Calculated properties

At the RPBE at r2SCAN's lattice level, P substituting for Si adjacent to O substituting for C in 3C-SiC (3C polytype, charge +1, C3v symmetry) shows a ⟨d(O–Si)⟩ over 3 Si neighbors of the defect O of 1.823 Å and a ⟨d(P–C)⟩ over 3 C neighbors of the defect P of 1.841 Å.